Calculated properties

DD-RSH-CAM with spin-orbit coupling run on chalcopyrite copper gallium selenide finished: calculated DD-RSH-CAM minimum direct gap minus fundamental gap = 0.00 eV
DD-RSH-CAM with spin-orbit coupling run on Mg6Se5S (space group C2/m, no. 12) finished: calculated DD-RSH-CAM minimum direct gap minus fundamental gap = 0.23 eV